formula, symmetry, case, theory, "calculated direct gap Eg,dir [eV]"
BAl4As4Sb, Imm2, -, evGW0@r²SCAN, 1.339
ZrMnCoGe, F-43m, "(001) biaxial strain, ε = -1.5%", TASK, 0.361